PBEsol predicts that rhombohedral Cd2Fe3Si in R-3m (biaxially strained by +0.8% in the (0001) plane) has a density of states within about 0.2 eV of the Fermi level of 0.750 states/eV per atom, a spin polarisation near the Fermi level of -52.19 %, a largest spin moment on one atom of 2.022 μB, an energy relative to the unstrained cell of 1.434 meV/atom and a mean in-plane stress, positive in tension of 2.028 GPa.
HSE06 gives orthorhombic W3Zn2CdGe6 in Fmmm a density of states within about 0.4 eV of the Fermi level of 0.482 states/eV per atom.
r2SCAN+D3(BJ)-ATM+SOC gives tetragonal ordered In0.8Al0.2N in I-4m2 a volume of 14 Å³ per atom.
PBEsol predicts that rhombohedral ordered Mg0.2Cd0.2Zn0.6O in R3m has a formation energy of -1.6 eV per atom.
HSE06 gives TaZnAl2 in I-4m2 an elastic constant C13 of 62.56 GPa, an elastic constant C33 of 251.2 GPa, an elastic constant C44 of 104.0 GPa, a Poisson's ratio (Hill average) of 0.221, a longitudinal speed of sound in a polycrystal of 5.667 km/s and a transverse speed of sound in a polycrystal of 3.391 km/s.
PBEsol gives orthorhombic Ag5Pt in Pmmm a density of states within about 0.4 eV of the Fermi level of 0.320 states/eV per atom.
PET-OMat-S (machine-learned potential) gives trigonal Ni3AuSn2 in P-3m1 (remark: without LO-TO splitting) a highest zone-center phonon frequency of 209 cm⁻¹.
HSE06 gives tetragonal NaAlVO4 in I-4 a formation energy of -2.6 eV per atom.
PBEsol on HSE06 bands with spin–orbit coupling gives orthorhombic B3NP2 in Imm2 (ε_[010] = +1.5%, uniaxial) an electron mobility at 300 K (mean over directions) of 338.4 cm²/(V s), an electron mobility at 300 K (along the stress) of 627.9 cm²/(V s), an electron mobility at 300 K (across the stress, on average) of 193.7 cm²/(V s) and a hole mobility at 300 K (along the stress) of 238.7 cm²/(V s).
HSE06 predicts that Ga5Al3Sb8 in P3m1 has a computed band gap of 0.9 eV.
mTASK predicts that monoclinic ordered In0.5Al0.5BN2 in Pm has a computed smallest direct gap of 3.141 eV.
WC predicts that monoclinic Ta2WCN2 in Cm has a density of states within about 0.2 eV of the Fermi level of 0.082 states/eV per atom.
PET-MAD-S 1.6 (machine-learned potential) predicts that Ba8Cu3Au in C2/m has a shear modulus (Hill average) of 9.95 GPa, a Young's modulus (Hill average) of 25.16 GPa, a highest zone-centre vibration of the computed cell of 101.0 cm⁻¹, an energy of mixing from Ba2Cu and Ba2Au in the I4/mmm structure of -1.432 meV/atom, a Poisson's ratio (Hill average) of 0.264 and a longitudinal speed of sound in a polycrystal of 2.472 km/s.
PBEsol gives tetragonal LaMg6In2 in P4/mmm a formation energy of -0.2 eV per atom.
HSE06 gives monoclinic Ca4YScSe6 in C2/m a formation energy of -2.0 eV per atom.
r²SCAN gives Au2SbAsS4 in P1 (-3% biaxial strain in the (010) plane, other dimensions held) a mean distance to the nearest neighbour of 2.296 Å, a shortest distance from S to its first shell of neighbours of 2.267 Å and a longest distance from S to its first shell of neighbours of 2.748 Å.